Formula  Case  Functional  Remark  Result
decomposition of surface-bound CHCHO to surface-bound C2H2 and oxygen adatom on Rh(111)  -  optB88-vdW//rev-vdW-DF2  the same calculation in rev-vdW-DF2 missed its lab check  transition-state energy relative to the adsorbed reactant 1.29 eV
the reaction Ir(CH2CHCH2)* + O* → Ir* + CH2CH(CH2)O* on Ir(111)  -  rev-vdW-DF2  the saddle is only one stage's, and another may be higher; DFT didn't follow the whole path  Ir-C separation at the saddle point for the dissociating bond 2.05 Å; C···O distance in the TS geometry (bond making) 2.01 Å; abs(ν_imag) at the TS, rigid slab 431 cm-1; net atomic Bader charges summed over the adsorbate in the transition state -0.65 e; ZPVE correction to the forward barrier height -0.06 eV
the first intermediate in the aqueous cleavage of the Si-Si bond of SiH2-SiH2 in the ring SiH2(SiH2)3 (a cluster model of amorphous silicon) by HF2⁻  3 further explicit waters, etchant at 1 mol/L, associative path; at this point: adduct  ωB97M-V/SMD//B3LYP-D4  -  Si-Si WBO (bond to leaving group) 0.96; charge of the central Si in Knizia's intrinsic atomic orbital scheme 0.48 e; intrinsic atomic orbital (IAO) charge of the departing silicon 0.16 e; Wiberg bond order of the new Si–F bond 0.25
amorphous hydrogenated silicon carbonitride (a-SiCN:H) containing 39 at.% hydrogen (Si36N22C28H54 model)  reaction Si-H + H2O → Si-OH + H2 of one molecule with one Si-H bond, for a representative 1.5 Å bond between the Si under attack (bound to 1 H, 1 N, 2 C) and the leaving-group H (bound to 1 Si)  r²SCAN+rVV10  the glass is a bond-switching model  ZPE correction to the energy of the unreacted molecule next to the bond (relative to the free gas and bare glass) 0.05 eV; zero-point vibrational energy (ZPVE) correction to the saddle-point energy relative to the free molecule and the gas-free glass -0.04 eV; ZPVE correction to the reaction energy (free molecule and guest-free glass as reactants, by-product released to the gas phase) -0.15 eV